| Crystal | Symmetry | Case | Theory | Cell volume per atom [Å^3/atom] |
|---|---|---|---|---|
| VGeO4 | I-4 | uniaxial strain ∥ [001]: -1% | r2SCAN | 17.8 |
| Ca2La2Ru | P4/mmm | - | r2SCAN | 35.7 |
| In4Al2NSbAs4 | Pm | - | HSE06 | 25.0 |
| Ru3AgCu2 | P4/mmm | - | HISS+SOC | 13.6 |